DFT results

crystal; system; method; remark; result
substrate-free HfO2 film with a thickness of 8 cation layers, cut parallel to the (011) plane of the polar Pca21 crystal; polar c axis, +3% in-plane biaxial strain, unpassivated, face labels refer to the polarization before relaxation; r2SCAN+rVV10; "not checked against measurements; the film left that phase as it relaxed, and what it became depends on the search"; "mean bond length in cation layer 1 (counted from the polarization's positive face) 2.113 Å; mean bond length in cation layer 2 (counted from the polarization's positive face) 2.129 Å; mean bond length in cation layer 3 (counted from the polarization's positive face) 2.104 Å; mean bond length in cation layer 4 (counted from the polarization's positive face) 2.112 Å; mean bond length in cation layer 5 (counted from the polarization's positive face) 2.112 Å; mean bond length in cation layer 6 (counted from the polarization's positive face) 2.104 Å"
M-phase (P21/c) ZrO2 (011) film with 8 layers of metal ions and vacuum on both sides; 3 substitutional (NH)_O per 38 Å² of each surface; r2SCAN+rVV10; not checked against measurements; "mean bond length in cation layer 1 (counted from the surface, mean of both faces) 2.108 Å; mean bond length in cation layer 2 (counted from the surface, mean of both faces) 2.162 Å; mean bond length in cation layer 3 (counted from the surface, mean of both faces) 2.146 Å; mean bond length in cation layer 4 (counted from the surface, mean of both faces) 2.141 Å"
a free-standing (-101) film of 8 cation layers cut from monoclinic (P21/c) Hf0.5Zr0.5O2; Hf and Zr in alternate planes, with 1 × (3 O replaced by 2 N) on each face per 35 Å² cell; r2SCAN+rVV10; not checked against measurements; "mean bond length in cation layer 1 (counted from the surface, mean of both faces) 2.046 Å; mean bond length in cation layer 2 (counted from the surface, mean of both faces) 2.147 Å; mean bond length in cation layer 3 (counted from the surface, mean of both faces) 2.163 Å; mean bond length in cation layer 4 (counted from the surface, mean of both faces) 2.138 Å"